| crystal | case | functional | remark | mean bond length of F bound to 1 cation (at the polarization's positive face) [Å] | mean Bader charge of F bound to 1 cation (at the polarization's positive face) [e] | mean cation–O bond length for 2-coordinate O on the positively polarized surface [Å] | avg. Bader charge of O (CN = 2, +P surface) [e] | mean cation–O bond length for 3-coordinate O on the positively polarized surface [Å] | avg. Bader charge of O (CN = 3, +P surface) [e] |
|---|---|---|---|---|---|---|---|---|---|
| freestanding (101)-oriented ZrO2 thin film 4 cation layers thick, cut from the ferroelectric orthorhombic Pca2_1 phase | polar axis c, with 1 × (F⁻ added on the positive face and O replaced by F on the negative face) per 37 Å² cell | r2SCAN+rVV10 | not checked against measurements | 1.94 | -0.73 | 2.01 | -1.27 | 2.13 | -1.32 |
| freestanding (111)-oriented Hf0.5Zr0.5O2 thin film 2 cation layers thick, cut from the ferroelectric orthorhombic Pca2_1 phase | polar axis c, Hf and Zr in alternate planes, with 1 × (F⁻ added on the positive face and O replaced by F on the negative face) per 45 Å² cell | r2SCAN+rVV10 | not checked against measurements | 1.93 | -0.71 | 1.98 | -1.23 | 2.16 | -1.32 |
| a free-standing (111) film of 5 cation layers cut from polar orthorhombic (Pca21) HfO2 | polar axis c, with 1 × (F⁻ added on the positive face and H⁺ added on the negative face) per 45 Å² cell | r2SCAN+rVV10 | not checked against measurements | 1.94 | -0.72 | 1.98 | -1.24 | 2.15 | -1.33 |